Compound	Symmetry	Case	Theory	Remark	Result
Ga2HgSSe3	P1, #1	-	PBE0	-	calculated lowest direct bandgap 2.639 eV
NiPtRu4	Pm, #6	ordered Amm2 structure	optPBE-vdW	-	density of states within about 0.4 eV of the Fermi energy 1.182 states/eV per atom
Pt3Fe3Mn2	R3m, #160	at p = 12 GPa	r2SCAN meta-GGA	-	density of states within about 0.4 eV of the Fermi energy 0.580 states/eV per atom; largest local magnetic moment (spin contribution) 3.651 μ_B
NiCoRu4Ta2	P4/mmm, #123	uniaxial [001] strain of -3%	mBEEF	-	density of states within about 0.2 eV of the Fermi energy 0.910 states/eV per atom; σ (uniaxial, tension positive) -5.356 GPa
HgNa	Pmma, #51	p = 4 GPa, initial space group Pmma	r2SCAN meta-GGA	-	a-axis lattice constant 5.084 Å; unit-cell edge length b 3.134 Å; cell length c 5.431 Å; crystallographic density Dx 8.581 g cm⁻³; mean nearest-neighbour distance 3.096 Å; minimum pair distance r_min around Hg sites 3.096 Å
NbIr2Ge2	I4/mmm, #139	in the Co2NbGe2 lattice	HSE06 hybrid DFT	-	density of states within about 0.2 eV of the Fermi energy 0.277 states/eV per atom
PbGeSeO6	P312, #149	-	rSCAN	doubtful: it includes the strain energy of another functional's geometry	enthalpy of formation -1.2 eV/atom
PtCo2	P-3m1, #164	+1% biaxial strain parallel to (0001)	DFT (PBEsol)	-	net spin moment 1.2 μB/atom